DFT results

Crystal & Space group & Theory & Result \\
\hline
KIn2CrF6 & No. 58 & HSE06 & calculated direct gap Eg^dir 3.70 eV \\
CeGdCu2O2Te2 & No. 99 & r2SCAN shifted to the HSE06 gap & static refractive index n(0) 2.64; electronic dielectric constant 6.96; n at 589 nm 2.81; long-wavelength Δn 0.039; Δn(589 nm) 0.054; direct absorption onset at α = 1 μm⁻¹ 2.60 eV \\
Cu2MnSnSe3S & No. 8 & r2SCAN & 46 component of the elastic stiffness tensor in Voigt notation -0.2 GPa \\
Rb2KRuOF5 & No. 107 & r2SCAN & magnitude of e²qQ/h at the K site 0.576 MHz; highest-frequency K NQR line 0.288 MHz; Ru-site Vzz 6.26 ×10²¹ V/m²; electric field gradient asymmetry η at the ruthenium nucleus 0.00; magnitude of e²qQ/h at the Ru site 69.6 MHz; highest-frequency Ru NQR line 20.9 MHz \\
BaCu2BS4 & I-42m & HSE06 & calculated Eg (one spin channel) 2.90 eV \\
Sc4In3Ga & No. 123 & r2SCAN & DOS at the Fermi level 0.55 per eV per atom \\
Tl3Bi2NpTe6 & No. 12 & r2SCAN+rVV10 & heat of formation -0.56 eV atom⁻¹ \\
KEuFeH6 & No. 216 & r2SCAN & average QTAIM atomic volume of K 17.4 Å3; average QTAIM atomic volume of Eu 20.6 Å3; average QTAIM atomic volume of Fe 10.8 Å3; average QTAIM atomic volume of H 9.2 Å3 \\